DFT results

Task: estimate the ωB97M-V/SMD//B3LYP-D4 result for the fourth transition state in the aqueous cleavage of the Si-N bond of Si(NH2)3-NHSiH3 (a cluster model of silicon nitride) by water (helped by acetic acid) (3 further explicit waters, etchant at 1 mol/L, associative path; at this point: Si-N breaks).
Answer: Si–N(leaving group) Wiberg bond index 0.09, charge of the central Si in Knizia's intrinsic atomic orbital scheme 1.80 e and partial charge on the leaving nitrogen from intrinsic atomic orbital analysis -1.01 e

Task: estimate the ωB97M-V/SMD//B3LYP-D4 result for the third intermediate in the aqueous cleavage of the Si-N bond of Si(NH2)3-NHSi(CH3)3 (a cluster model of SiCN) by water (helped by H3PO4) (3 further explicit waters, etchant at 1 mol/L, associative path; at this point: adduct).
Answer: Si–N(leaving group) Wiberg bond index 0.86, charge of the central Si in Knizia's intrinsic atomic orbital scheme 1.76 e, partial charge on the leaving nitrogen from intrinsic atomic orbital analysis -1.16 e and bond order (Wiberg) of the new Si–O linkage 0.78